Calculated properties

Crystal & Space group & Functional & Result \\
\hline
LiNdGeO$_{4}$ & Pbcn & r2SCAN & u$_{rms}$(Li) along a at 298 K 0.096 angstrom; RMS atomic displacement (Li, b axis, 298 K) 0.132 angstrom; square root of the c-axis mean-square displacement (MSD) of Li at 298 K 0.096 angstrom; u$_{rms}$(Nd) along a at 298 K 0.069 angstrom; RMS atomic displacement (Nd, b axis, 298 K) 0.062 angstrom; square root of the c-axis mean-square displacement (MSD) of Nd at 298 K 0.063 angstrom \\
BaCa$_{4}$Se$_{5}$ & C2/m & r2SCAN+rVV10 & u$_{rms}$(Ba) along a at 298 K 0.094 angstrom; RMS atomic displacement (Ba, b axis, 298 K) 0.092 angstrom; square root of the c-axis mean-square displacement (MSD) of Ba at 298 K 0.092 angstrom; u$_{rms}$(Ca) along a at 298 K 0.098 angstrom; RMS atomic displacement (Ca, b axis, 298 K) 0.098 angstrom; square root of the c-axis mean-square displacement (MSD) of Ca at 298 K 0.099 angstrom \\
CaB$_{2}$S$_{4}$ & Cccm & r2SCAN & u$_{rms}$(S) along a at 298 K 0.078 angstrom; RMS atomic displacement (S, b axis, 298 K) 0.090 angstrom; square root of the c-axis mean-square displacement (MSD) of S at 298 K 0.090 angstrom \\
Sb$_{4}$Se$_{3}$ & R$\bar{3}$m & r2SCAN+rVV10 & square root of the c-axis mean-square displacement (MSD) of Sb at 298 K 0.167 angstrom; Sb RMS displacement ⊥ c at 298 K 0.114 angstrom; square root of the c-axis mean-square displacement (MSD) of Se at 298 K 0.133 angstrom; Se RMS displacement ⊥ c at 298 K 0.103 angstrom \\
BaNp(PO$_{4}$)$_{2}$ & C2/c & r2SCAN & u$_{rms}$(P) along a at 298 K 0.077 angstrom; RMS atomic displacement (P, b axis, 298 K) 0.072 angstrom; square root of the c-axis mean-square displacement (MSD) of P at 298 K 0.075 angstrom; u$_{rms}$(O) along a at 298 K 0.095 angstrom; RMS atomic displacement (O, b axis, 298 K) 0.094 angstrom; square root of the c-axis mean-square displacement (MSD) of O at 298 K 0.100 angstrom \\
CsNaTiO$_{3}$ & Cmcm & r2SCAN & u$_{rms}$(Ti) along a at 298 K 0.087 angstrom; RMS atomic displacement (Ti, b axis, 298 K) 0.084 angstrom; square root of the c-axis mean-square displacement (MSD) of Ti at 298 K 0.068 angstrom; u$_{rms}$(O) along a at 298 K 0.100 angstrom; RMS atomic displacement (O, b axis, 298 K) 0.117 angstrom; square root of the c-axis mean-square displacement (MSD) of O at 298 K 0.091 angstrom \\
BiCrGeO$_{6}$ & P4$_{2}$nm & r2SCAN+U & square root of the c-axis mean-square displacement (MSD) of O at 298 K 0.061 angstrom; O RMS displacement ⊥ c at 298 K 0.078 angstrom \\
Sr$_{2}$ScGaO$_{5}$ & Ima2 & r2SCAN & u$_{rms}$(Sr) along a at 298 K 0.077 angstrom; RMS atomic displacement (Sr, b axis, 298 K) 0.082 angstrom; square root of the c-axis mean-square displacement (MSD) of Sr at 298 K 0.095 angstrom; u$_{rms}$(Sc) along a at 298 K 0.087 angstrom; RMS atomic displacement (Sc, b axis, 298 K) 0.059 angstrom; square root of the c-axis mean-square displacement (MSD) of Sc at 298 K 0.060 angstrom \\
Ba3Mg2As4 & C2/m & r2SCAN+rVV10 & u$_{rms}$(Ba) along a at 298 K 0.104 angstrom; RMS atomic displacement (Ba, b axis, 298 K) 0.106 angstrom; square root of the c-axis mean-square displacement (MSD) of Ba at 298 K 0.107 angstrom; u$_{rms}$(Mg) along a at 298 K 0.101 angstrom; RMS atomic displacement (Mg, b axis, 298 K) 0.100 angstrom; square root of the c-axis mean-square displacement (MSD) of Mg at 298 K 0.106 angstrom \\
Ba$_{2}$Ca$_{2}$SbAsO & I4mm & r2SCAN+rVV10 & square root of the c-axis mean-square displacement (MSD) of Ba at 298 K 0.109 angstrom; Ba RMS displacement ⊥ c at 298 K 0.101 angstrom; square root of the c-axis mean-square displacement (MSD) of Ca at 298 K 0.102 angstrom; Ca RMS displacement ⊥ c at 298 K 0.091 angstrom; square root of the c-axis mean-square displacement (MSD) of Sb at 298 K 0.092 angstrom; Sb RMS displacement ⊥ c at 298 K 0.089 angstrom \\
SrMg$_{3}$(P$_{2}$O$_{7}$)$_{2}$ & P2$_{1}$/c & r2SCAN & u$_{rms}$(P) along a at 298 K 0.065 angstrom; RMS atomic displacement (P, b axis, 298 K) 0.068 angstrom; square root of the c-axis mean-square displacement (MSD) of P at 298 K 0.061 angstrom; u$_{rms}$(O) along a at 298 K 0.085 angstrom; RMS atomic displacement (O, b axis, 298 K) 0.086 angstrom; square root of the c-axis mean-square displacement (MSD) of O at 298 K 0.084 angstrom \\
langasite-type Ba$_{3}$Co$_{3}$(TeO$_{6}$)(PO$_{4}$)$_{2}$ & - & r2SCAN+U & square root of the c-axis mean-square displacement (MSD) of Te at 298 K 0.068 angstrom; Te RMS displacement ⊥ c at 298 K 0.090 angstrom; square root of the c-axis mean-square displacement (MSD) of O at 298 K 0.107 angstrom; O RMS displacement ⊥ c at 298 K 0.119 angstrom \\
BaMn$_{2}$Bi$_{2}$ & I4/mmm & r2SCAN+rVV10 & square root of the c-axis mean-square displacement (MSD) of Ba at 298 K 0.159 angstrom; Ba RMS displacement ⊥ c at 298 K 0.121 angstrom; square root of the c-axis mean-square displacement (MSD) of Mn at 298 K 0.127 angstrom; Mn RMS displacement ⊥ c at 298 K 0.119 angstrom; square root of the c-axis mean-square displacement (MSD) of Bi at 298 K 0.112 angstrom; Bi RMS displacement ⊥ c at 298 K 0.115 angstrom \\
MgGaRhO$_{4}$ & Imma & r2SCAN & u$_{rms}$(Mg) along a at 298 K 0.064 angstrom; RMS atomic displacement (Mg, b axis, 298 K) 0.068 angstrom; square root of the c-axis mean-square displacement (MSD) of Mg at 298 K 0.070 angstrom; u$_{rms}$(Ga) along a at 298 K 0.060 angstrom; RMS atomic displacement (Ga, b axis, 298 K) 0.058 angstrom; square root of the c-axis mean-square displacement (MSD) of Ga at 298 K 0.060 angstrom \\
perovskite TbVO$_{3}$ & Pnma & r2SCAN+U & u$_{rms}$(O) along a at 298 K 0.071 angstrom; RMS atomic displacement (O, b axis, 298 K) 0.073 angstrom; square root of the c-axis mean-square displacement (MSD) of O at 298 K 0.072 angstrom \\
RuSbO4 & P21/c & r2SCAN & u$_{rms}$(O) along a at 298 K 0.072 angstrom; RMS atomic displacement (O, b axis, 298 K) 0.077 angstrom; square root of the c-axis mean-square displacement (MSD) of O at 298 K 0.072 angstrom \\